DFT results

crystal  space group  system  method  density of states within about 0.2 eV of the Fermi energy [states/eV per atom]
intermetallic Zr2CuAl2  P4/mbm  on the lattice of Zr2AuAl2  DFT-PBEsol  0.477